- a-InGaZnO4, Ga atom (with a share of the trapped electrons; neighbours O at 1.86, 1.89 and 1.96 Å; nearest metal In at 2.74 Å; 2.82 Å from the defect) at interstitial H (charge -1; as a hydroxyl; nearest metals Ga at 2.5 Å, Ga at 2.7 Å, In at 2.7 Å, Zn at 2.7 Å and Ga at 2.8 Å): r2SCAN (remark: such values missed their lab check; a learned potential made the glass; it may ionize in a larger cell; metals trap two of the electrons, and in HSE06 such forms are almost never as stable as charge +1; includes a lasting rearrangement of the glass) ⁷¹Ga quadrupolar coupling constant C_Q -17.5 MHz, quadrupolar asymmetry 0.70